Calculated properties

With HISS + one-dimensional multiphonon theory with HSE06 coupling, we obtain for a substitutional Pt impurity at the Zn site in ZnO (zinc oxide) (spin-polarized, total moment 2 μB at charge state +2 and 1 μB at charge state +1) (remark: the spin is unsure; such values missed their lab check badly, and real capture can be far faster) a direct non-radiative multiphonon capture cross-section for holes at 300 K, defect initially in charge state +1 of 1.8e-17 cm².

With r2SCAN+rVV10 on r2SCAN geometries, we obtain for an extra Ru atom in amorphous WO3 (mean over cells' lowest sites) (remark: not checked against measurements; a learned potential made the glass; charge or spin leaves the guest in some cells; inside a band) a (+1/0) level relative to the valence band maximum of 2.81 eV.

Calculations on the ligand transfer O* + PF5 → O-PF4* + F*, which hands F to a top Si atom (originally bonded to 4 O) on a-SiO2 with free OH at 1.4 per nm² (A = 1.45 nm² per surface cell) with r2SCAN+rVV10 (remark: one patch of a glass that a learned potential made; the site is in a strained three-membered ring; the surface is metastable, as it has a lower form) yield a F-Si separation at the saddle point (bond formed in the reaction) of 1.89 Å, a P-O separation at the saddle point (bond formed in the reaction) of 1.72 Å, a phosphorus-fluorine distance in the transition-state geometry, for the bond that breaks of 1.79 Å and a lower bound on ν‡, the imaginary frequency at the saddle point of 127 cm-1.

With PBE0-D3(BJ)/SMD//B3LYP-D4, we obtain for ZrF3–OZr(OH)3 + H2O (aqueous Zr–O cleavage, ZrO2 cluster model) (hydrolysis pathway, in pure water, 3 extra water molecules treated explicitly) (remark: this method missed its lab check; the metal has fewer neighbors than in many solids, so may react far more easily than its film; the metal may hold too few waters; ωB97M-V's barriers on metals are below measured ones; forms with a further bridge, which can be much lower, were left out) an overall free-energy barrier ΔG‡ (25 °C, largest climb from the reactants or any earlier minimum) of 44.5 kJ/mol and a log10 of the Eyring rate constant per bond (s⁻¹) in pure water at 25 °C of 5.0.

Calculations on gaseous SiMe2(SiMe3) (name: dimethyl(trimethylsilyl)silicon) with binary-encounter-Bethe (BEB) theory on G0W0 levels//ωB97X-D3(BJ) (remark: not checked against measurements) yield a total EI cross section (8 eV) of 0.173 Å², a total EI cross section (10 eV) of 0.702 Å², a total EI cross section (12 eV) of 1.80 Å², a total EI cross section (15 eV) of 4.37 Å², a total EI cross section (20 eV) of 10.3 Å² and a total EI cross section (30 eV) of 18.1 Å².

With r2SCAN with HSE06 band edges, we obtain for N on O's site in YAG (Y3Al5O12) (Ia-3d) (remark: the host's gap may be too narrow; this method missed its lab check) a (+3/+1) level relative to the valence band maximum of 1.47 eV and a (+3/+1) level's depth below the conduction band minimum of 4.79 eV.

With HISS, we obtain for a substitutional Sb impurity at the Y site in C-type yttrium oxide (Y site type: 6 × O at mean 2.28 Å, spin polarization 0 μB at q = +2 and 1 μB at q = +1) (remark: one charge is never the lowest (negative U); the host also self-traps holes; such barriers missed their lab check, and real ones can be far lower) a ΔE_b for hole capture, q = +1 (classical, from potential energy curves along the configuration coordinate) of 0.85 eV and a Marcus hole-capture barrier, q = +1 of 1.16 eV.

Calculations on H at an interstitial site neighboring a single vacancy in Ge (germanium) (spin-polarized, total moment 1 μB at charge state -2 and 0 μB at charge state -3) with HISS (remark: such barriers missed their lab check, and real ones can be far lower) yield a classical thermal barrier for electron capture from the 1D configuration-coordinate model, starting charge state -2 of 0.01 eV.

With HSE06 on r2SCAN geometries, we obtain for an O atom (bonded to 2 In and 2 Ga; to 2 In and 1 Ga without the defect; 2.73 Å from the defect) at interstitial H (charge -1; as H on metal; nearest metals Ga at 1.8 Å, In at 2.1 Å, In at 2.3 Å, In at 3.0 Å and Ga at 3.3 Å) in amorphous In-Ga oxide (In:Ga = 1:1) (remark: such values missed their lab check; a learned potential made the glass; usually not the lowest form at this charge) a ¹⁷O quadrupole coupling C_Q (eQV_zz/h) of 4.82 MHz.

With r2SCAN+rVV10, we obtain for one He atom in a-TiSi2O6 (energetically preferred site in one glass model, centered 3.04 Å from the nearest atom of the unperturbed network, closest approach He–O at 3.03 Å, guest at rest) (remark: a learned potential made the glass) a highest harmonic vibrational wavenumber of the guest in the rigid glass of 120 cm-1 and a 2nd largest harmonic wavenumber of the guest species with the host immobilized of 90 cm-1.

Calculations on a Si atom (bonded to 3 O at 1.62 to 1.67 Å and 1 Si at 2.51 Å; 1.4 Å from the defect's centre; 2.4 Å into the amorphous SiO2 from the Si/SiO2 interface at the channel's upper face) at an O vacancy (charge 0; 2.2 Å into the amorphous SiO2 from the Si/SiO2 interface at the channel's upper face) in a stack of ZrO2 on Si(001) with an interfacial SiO2 layer with PBEsol ΔSCF on HSE06 geometries (remark: atoms' shifts narrowly missed their lab check; one small model of the interface; the frozen core made Si's shifts 12% too large in test molecules) yield a Si 2p core-level shift relative to the same atom in the defect-free structure of -0.64 eV, a Si 2p initial-state shift referenced to the same atom without the defect of -0.09 eV and a final-state (screening) contribution to the Si 2p binding energy shift relative to the same atom in the defect-free structure of -0.55 eV.

With DD-r2SCAN, we obtain for a vacancy of Si in ZrSiO4 (I41/amd) (net spin 1 μB at charge -1 and 0 μB at charge -2, in a metastable form at charge -1) (remark: one charge is never the lowest (negative U); such values missed their lab check) an emission FWHM at 0 K for electron capture in charge state -1 of 0.54 eV and an emission linewidth at 0 K for hole capture by the -2 charge state of 0.59 eV.

With DFT-HSE06, we obtain for a vacant Al site neighboring a substitutional Ge impurity at the Al site in AlN (aluminum nitride) (charge +1, spin 3/2, about Cs symmetry, nucleus: Al with 4 N at 1.87 to 1.89 Å, 1.88 Å from the atom with the most spin, mean of 2 alike) (remark: the sign means little, as η is near 1) a ²⁷Al quadrupolar coupling constant of -2.89 MHz and an EFG asymmetry parameter η of 0.93.

With DFT-HSE06, we obtain for a substitutional Cd impurity at the Al site in corundum (alumina) (net charge +1, spin quantum number 1, approx. C3 local symmetry) a summed spin population Σρ(Al) of -0.03 electrons, a summed spin population Σρ(Cd) of 0.24 electrons and a summed spin population Σρ(O) of 1.80 electrons.

Calculations on Ni diffusing interstitially in VN (vanadium nitride) (P-6m2) with PBEsol on r2SCAN geometries (remark: not checked against measurements) yield a migration barrier E_m (∥ [001]) of 3.12 eV, a 3D migration barrier of 3.12 eV and a highest saddle-point energy along the Ni diffusion path relative to bulk Ni of 10.52 eV.

Calculations on one triplet O2 molecule in a-Y2Si2O7 (most favorable site in one cell, center to nearest glass atom 2.44 Å before insertion, shortest contact after insertion 2.51 Å for O–Y) with rev-vdW-DF2 on r2SCAN+rVV10 geometries (remark: not checked against measurements; a learned potential made the glass; the search can miss sites where the gas takes an electron or reacts) yield an incorporation energy E_inc (free-gas reference, negative means bound) of 0.34 eV.

Calculations on solid Lu(C9H19N2)(C5Me5)2 (C9H19N2 has SMILES CCC(=NC(C)C)[N-]C(C)C) (molecular solid in P21/c, primitive cell of 4 formula units, assumed to pack like the corresponding yttrium compound) with r2SCAN+rVV10//rev-vdW-DF2 (remark: the same calculation in rev-vdW-DF2 missed its lab check on differences between like compounds) yield an energy of sublimation in the static-lattice approximation of 157.3 kJ/mol and an approximate solid-to-gas enthalpy change at 298 K (static energy change − 2RT) of 152.3 kJ/mol.

Calculations on the reaction Si-O + NH3 → Si-NH2 + H-O of one molecule with one Si-O bond in amorphous SiOₓ with x = 1.5 (modelled as Si44O66) (at one 1.63 Å bond picked as typical, with the attacked Si bonded to 4 O, and the leaving O to 2 Si at an angle of 156° to the bond) with r2SCAN+rVV10 (remark: barely checked against measurements; the glass is a bond-switching model; probably about 0.2 eV too low, to judge by coupled cluster on molecules) yield a barrier height ΔE‡ relative to the infinitely separated molecule and glass of 1.67 eV and an activation barrier ΔE‡ referenced to the molecule's most stable precursor state at the bond of 2.07 eV.

With DFT-r2SCAN, we obtain for a vacant C site at the Si-core 90° Shockley partial dislocation in SiC (silicon carbide) (F-43m) (Burgers vector 1/6⟨112⟩, line along ⟨110⟩, glide plane (111), core structure: glide set, with the double-period reconstruction, one defect per 12.3 Å of line) (remark: this method missed its lab check in Si) a segregation energy to the dislocation with E_F at VBM + 0.52 eV, sign chosen so that positive means attraction of 1.37 eV and a segregation energy to the dislocation with E_F at VBM + 1.72 eV, sign chosen so that positive means attraction of 2.60 eV.

With transition-state theory on r2SCAN+rVV10, we obtain for the reaction O-InMe2* + N2O → O-InMe(OMe)* + N2 (oxidant's insertion; following O-H* + InMe3 → O-InMe2* + CH4; the grafted In is bonded to one O and one OH of the surface) on hydroxylated In2O3(111) surface of the bixbyite phase, with 3.4 bridging OH per nm² (lateral cell size 1.78 nm²) (remark: not checked against measurements) a lg(r/s⁻¹) per vacant site for reaction from the gas phase at 100 °C and 1 Torr of -19.4, a lg(r/s⁻¹) per vacant site for reaction from the gas phase at 200 °C and 1 Torr of -14.6, a lg(r/s⁻¹) per vacant site for reaction from the gas phase at 300 °C and 1 Torr of -11.5, a lg(r/s⁻¹) per vacant site for reaction from the gas phase at 400 °C and 1 Torr of -9.2, a log10(k_f/s⁻¹) at 100 °C starting from the adsorbed pre-reaction complex of -14.3 and a log10(k_f/s⁻¹) at 200 °C starting from the adsorbed pre-reaction complex of -8.5.

Calculations on an O atom (bonded to 2 Ga and 1 Zn; 3.56 Å from the defect) at an O vacancy (charge 0; the missing O was bonded to 2 In, 1 Ga and 1 Zn; nearest metals In at 1.7 Å, In at 1.9 Å, Zn at 2.6 Å, Ga at 3.2 Å and Ga at 3.3 Å) in a-In–Ga–Zn–O with cation ratio In:Ga:Zn = 5:1:3 with HSE06 on r2SCAN geometries (remark: such values missed their lab check; a learned potential made the glass) yield a ¹⁷O quadrupole coupling C_Q (eQV_zz/h) of -4.64 MHz.

Calculations on aqueous [Fe(C10H13N2O8)(H2O)] (distorted octahedral, sextet, ligand bound by 2 amine N and 3 carboxyl O, protonated at carboxyl O; ligand, in any protonation state: ethylenediaminetetraacetate) with B3LYP-D4/C-PCM with no outer waters yield a minimum Fe–O_carboxyl bond distance of 1.956 Å, a length of the longest iron–carboxyl oxygen bond of 1.986 Å, a shortest Fe–amine N bond distance of 2.205 Å, a maximum Fe–N_amine distance of 2.322 Å and a length of the Fe–O(aqua) bond of 2.089 Å.

With DFT-r2SCAN, we obtain for an extra V atom in amorphous Ta50C25N25 (relaxed from the largest voids, mean over sites) (remark: a learned potential made the glass) a V Bader charge in the transition state for the lowest-barrier migration hop of 1.07 e, a Bader volume of V at the transition state of the easiest hop of 10.4 Å^3, an atomic magnetic moment of V at the saddle of the minimum-barrier hop of 0.4 μ_B and a distance from V to its nearest atom at the easiest hop's saddle of 1.95 Å.

With optB88-vdW//rev-vdW-DF2, we obtain for Ni(EtCp)2 adsorbed on Ni/Si-terminated NiSi(111) precovered with 2.6 H per nm² (lateral cell area: 1.54 nm²) (remark: the same calculation in rev-vdW-DF2 missed its lab check on clean surfaces) an E_ad (negative = bound) of -1.87 eV and an adsorption energy difference from the bare surface (positive if weaker) of 0.35 eV.